Simulation summary

amorphous InGaZnO4 of low density (4.75 g/cm³), O atom (neighbours Ga at 1.83 Å (which has 3 O), Ga at 1.85 Å (4 O), In at 2.46 Å (5 O); 2.86 Å from the defect) at an O vacancy (charge +1; the missing O was bonded to 2 In, 1 Ga and 1 Zn; nearest metals Ga at 2.1 Å, In at 2.1 Å, Zn at 2.6 Å, In at 2.6 Å and Zn at 3.5 Å) by r2SCAN (remark: a learned potential made the glass; this form is never the stable one in HSE06) -> s-like net spin within the atom's PAW radius 0.007 electrons, atomic p spin population (PAW sphere) 0.080 electrons